Computed values

beta-Si3N4 (0001) surface, 6.0 NH2/nm² + 6.0 NH/nm², reaction N-H* + VCl4 → N-VCl3* + HCl (first ligand exchange), 1.50 nm² simulation cell / HSE06-D3(BJ)//r²SCAN+rVV10 with a CCSD(T) cluster correction (remark: r2SCAN+rVV10 missed its lab check on barriers; a lower path may exist) / activation barrier from the adsorbed state: 1.10 eV / overall energy barrier including desorption (largest rise from any state to a later one): 1.10 eV
transfer of the acetylacetonate ligand from adsorbed Al(acac)Cl to the Al/Ru-terminated RuAl(110) surface to give adsorbed AlCl, acac: acetylacetonate / rev-vdW-DF2 (remark: this method missed its lab check; DFT didn't follow the whole path) / ETS − EIS, with the adsorbed reactant as initial state: 0.69 eV
Ga2O3 in the amorphous phase, Ga atom (bonded to 5 O; 3.62 Å from the defect) at an O vacancy holding two H (charge 0; as two H on metals; the missing O was bonded to 3 Ga; nearest metals Ga at 1.7 Å, Ga at 2.1 Å, Ga at 2.9 Å, Ga at 3.2 Å and Ga at 3.5 Å) / r2SCAN (remark: not checked against measurements; a learned potential made the glass; with the core hole its sign may differ) / Ga 1s BE shift (initial state only) vs. mean Ga BE of the defect-free film: -0.64 eV / initial-state ΔBE(Ga 1s) vs. the same atom without the defect: 0.04 eV
clean Cu2O(111) surface, recoil ejection of O from the surface, PKA: O with 4 O–Cu bonds to the surface, depth from topmost atom: 1.14 Å, direction: outward normal, cell: 1.24 nm², temperature: 0 K / r²SCAN+rVV10 on r²SCAN geometries (remark: not checked against measurements) / rigid dissociation energy for loss of neutral O (no atoms relaxed): 6.83 eV
gas-phase ligand-exchange reaction WHBr4 + SiH4 → WH2Br3 + SiH3Br / ωB97M-V//ωB97X-D3(BJ) (ωB97X-V for some structures) (remark: not checked against measurements; strong spin-orbit coupling is left out) / activation enthalpy at 298 K relative to the separated reactants on the doublet surface: 42.0 kJ mol⁻¹
amorphous oxide with a metal composition of In:Ga:Zn = 3:1:1, In atom (neighbours O at 2.06, 2.10, 2.14, 2.24 and 2.27 Å; nearest metal Zn at 3.22 Å; 2.65 Å from the defect) at interstitial H (charge +1; as a hydroxyl; nearest metals In at 2.5 Å, Ga at 2.6 Å, In at 2.7 Å, In at 2.7 Å and In at 2.7 Å) / LAK ΔSCF on r²SCAN geometries (remark: not checked against measurements; a learned potential made the glass; without the cell's charged background, about 0.2 eV higher per unit of positive charge) / core-electron binding energy shift ΔCEBE of In 3d from the In mean in the defect-free film: 0.47 eV
amorphous oxide with a metal composition of In:Ga:Zn = 1:3:2, Ga atom (bonded to 4 O; 3.77 Å from the defect) at interstitial H (charge +1; as a hydroxyl; nearest metals Zn at 2.3 Å, In at 2.6 Å, Ga at 2.8 Å, Zn at 2.9 Å and Ga at 2.9 Å) / r2SCAN (remark: not checked against measurements; a learned potential made the glass; includes a lasting rearrangement of the glass; without the cell's charged background, about 0.2 eV higher per unit of positive charge; with the core hole its sign may differ) / Ga 1s BE shift (initial state only) vs. mean Ga BE of the defect-free film: -0.13 eV / initial-state ΔBE(Ga 1s) vs. the same atom without the defect: -0.26 eV
amorphous oxide with a metal composition of In:Ga:Zn = 1:2:1, O atom (bonded to 1 In and 2 Ga at 1.83 to 2.19 Å), no defects, quench #6 / HSE06 on r²SCAN geometries (remark: such values missed their lab check; a learned potential made the glass) / ¹⁷O NMR quadrupolar coupling parameter C_Q: 6.01 MHz
cubic BN (F-43m) with Be on 1.56% of the B sites (1.3×10²¹ cm⁻³), periodic array of neutral dopants, at the undoped r2SCAN lattice, no spin-orbit coupling / LAK on r²SCAN geometries (remark: the same calculation in HSE06 missed its lab check) / calculated band-gap change ΔEg for jellium hole doping of the pure host to the same carrier concentration: 0.027 eV / optical effective mass of the undoped host with the same number of holes in a jellium background: 0.696 m_e / unscreened Drude plasma frequency of the pure host with equivalent jellium-compensated hole doping: 1.62 eV
bare C54-TiSi2(001), surface Si atom (bonded to Si and 4 Ti, and to W of the adsorbate; 0.1 Å below the adsorbate-free surface's top heavy atom; one of 2 alike) beside intact adsorbed WCl5, coverage 0.64 per nm² / PBEsol ΔSCF on r²SCAN+rVV10 geometries (remark: its lab check passed, but had no case like this; the thin slab distorts; the surface is metastable, as it has a lower form; at best metastable, as a reacted form is lower) / BE(Si 2p3/2) relative to the Fermi edge with single-line experimental calibration: 99.34 eV / Si 2p3/2 chemical shift referenced to the substrate's own Si 2p3/2 line: 0.18 eV
wurtzite aluminum nitride, Ge–Zr complex (Ge_Al–Zr_Al), charge +1, spin 1/2, about Cs symmetry, nucleus: Zr with 5 N at 2.04 to 2.71 Å, part of the defect and with the most spin / PBEsol on HSE06 geometries (remark: this charge is never the stable one) / local spin population from Voronoi analysis: 0.517 electrons
diamond cubic silicon in Fd-3m, #227, S–Se complex (S_Si–Se_Si), total magnetization (μB): 1 for q = +1, 0 for q = 0 / r2SCAN (remark: depends on the cell's size) / generalised configuration coordinate offset ΔQ between the +1 and 0 charge states: 0.45 amu^½ Å / maximum atomic displacement between charge states +1 and 0: 0.02 Å
gas-phase ligand-exchange reaction SnCl2 + GeH4 → SnHCl + GeH3Cl / transition-state theory with Eckart tunneling on CCSD(T)//ωB97X-D3(BJ) (remark: not checked against measurements; its basis overbinds saddles with such heavy atoms, so the barrier is probably too low) / log₁₀[k∞(100 °C)/(cm³ molec⁻¹ s⁻¹)]: -27.5 / log₁₀[k∞(200 °C)/(cm³ molec⁻¹ s⁻¹)]: -24.5 / log₁₀[k∞(300 °C)/(cm³ molec⁻¹ s⁻¹)]: -22.5 / log₁₀[k∞(400 °C)/(cm³ molec⁻¹ s⁻¹)]: -21.0
clean GaN (10-10), reaction NH3(g) → NH2* + H* (dissociative adsorption; NH2 goes to the B atom and H to the N atom) at two bonded surface atoms (bare B and bare N), 1.32 nm² simulation cell / rev-vdW-DF2//r²SCAN+rVV10 (remark: r2SCAN+rVV10 missed its lab check on barriers; a higher saddle may lie on the way; the adsorbed state is at another site) / activation barrier from the adsorbed state: 1.66 eV
elementary step *CH3CH2CH → *CH3CH2C + *H on tetragonal-phase MoSi2(110) with mixed Mo/Si termination / harmonic transition-state theory on r²SCAN+rVV10//rev-vdW-DF2 (remark: the same calculation in rev-vdW-DF2 missed its lab check on barriers) / log10(kf/s⁻¹) at 200 °C: 11.9 / log10(kf/s⁻¹) at 300 °C: 12.2 / log10(kf/s⁻¹) at 400 °C: 12.4 / 300 °C reverse rate constant per site at unit coverages, log10(k/s⁻¹): 7.2
rhodium replacing one aluminum atom in the outermost layer of the (111) surface of Al3Sc terminated by aluminum and scandium, Rh shifts off the site during geometry optimization / RPBE on rescaled rev-vdW-DF2 geometries (remark: the same calculation in rev-vdW-DF2 missed its lab check on pure metals) / Rh-for-Al substitution energy vs. solid rhodium and aluminum: -0.68 eV / E_seg (vs. equivalent site 4.9 Å deep, negative when this site is preferred): 0.26 eV
NiSi in Pnma, randomly placed Ir atoms on Ni sites, 12.0 per 100 lattice sites, or 24% of the Ni sites / PBEsol / crystallographic density Dx: 7.91 g/cc / ΔV/V0 vs. the defect-free crystal with equal site count (uncertainty ≥ 0.5 percentage points): 5.3 %
amorphous In-Ga-Zn oxide (In:Ga:Zn = 1:1:2), O atom (bonded to 2 Ga and 1 Zn; 3.95 Å from the defect) at an O vacancy holding one H (charge +1; as H on metal; the missing O was bonded to 2 Ga and 1 Zn; nearest metals Ga at 1.7 Å, Zn at 2.1 Å, Ga at 2.4 Å, Zn at 3.5 Å and Zn at 3.6 Å) / r2SCAN (remark: not checked against measurements; a learned potential made the glass; without the cell's charged background, about 0.2 eV higher per unit of positive charge; with the core hole its sign may differ) / O 1s BE shift (initial state only) vs. mean O BE of the defect-free film: 0.26 eV / initial-state ΔBE(O 1s) vs. the same atom without the defect: 0.00 eV
cubic Ta (tantalum) in Im-3m, #229, Fe_i migration / optB86b-vdW on r²SCAN geometries (remark: not checked against measurements; activation energies built on it missed their lab check) / Em (3D): 0.11 eV
reaction TiI4* → TiI3* + I* on Al-terminated γ-TiAl(110) precovered with 3.7 CH3CH(CH2)CH3 per nm², periodic surface cell of 1.37 square nanometres / r²SCAN+rVV10//rev-vdW-DF2 (remark: the same calculation in rev-vdW-DF2 missed its lab check on clean surfaces' barriers; the surface itself rearranges; the energy of spin polarization is rev-vdW-DF2's; an adsorbed state may be short-lived; the layer rearranges into a higher form than its reference, and a lower one may exist; may include a further rebuilding of the surface; the slab's lower magnetic state isn't used; DFT didn't follow the whole path) / ETS − EIS, with the adsorbed reactant as initial state: 1.24 eV
monoclinic YAl3N4 in Cm, #8, Ag substitutional on Al (Ag_Al), ordered alloy, Wyckoff position 2a, coordinated by 4 N at an average distance of 1.96 Å / G0W0 from r²SCAN + r²SCAN relaxation energies (remark: less sure for a partly filled d or f shell; a charge may not be stable; an unsure finite-size correction; the carriers may be the host's own; the host's gap may be too narrow; not converged with the cell's size; not checked against measurements) / trap level Et − Ev (4+/3+): 0.12 eV
amorphous In-Ga-Zn oxide (In:Ga:Zn = 1:4:1), O vacancy holding one H (charge 0; as H on metal; the missing O was bonded to 1 In, 1 Ga and 1 Zn; nearest metals In at 1.9 Å, Ga at 1.9 Å, Zn at 2.3 Å, Ga at 3.5 Å and Ga at 3.7 Å) / HSE06 (remark: not checked against measurements; a learned potential made the glass; it may ionize in a larger cell) / energy relative to the average of the states with one more and one fewer electron (positive means this form is never stable): 1.26 eV
cubic BAs in F-43m, Mn migration by the interstitial mechanism, path: the lowest for long-range travel, charge 0 / PBEsol (remark: not checked against measurements) / Em: 1.92 eV / volume of migration, defined as +∂Em/∂p: 5.5 Å^3 / strain derivative of the migration barrier for biaxial strain in the (001) plane (tensile positive), minimum over orientations: -85 meV/% / strain derivative of the migration barrier for biaxial strain in the (001) plane (tensile positive), maximum over orientations: -58 meV/% / minimum strain derivative of the migration barrier over orientations, uniaxial stress along [110] (tensile strain positive): -87 meV/% / largest (most positive) strain coefficient of the migration energy among orientations, under uniaxial tension along [110]: 18 meV/%
Pca2₁ HfO2 with 12.5% Y on cation sites, compensated by vacancies on 3.12% of O sites, (001) thin film under -2% epitaxial strain, equal biaxial, one Hf28Y4O62 SQS supercell, single-domain, Cartesian 1 along the longest lattice vector of the polar cell, 3 along +P with fluorite as the zero of polarization / PBEsol (remark: not checked against measurements) / stiffness coefficient C44: 75 GPa / stiffness coefficient C55: 72 GPa / stiffness coefficient C66: 109 GPa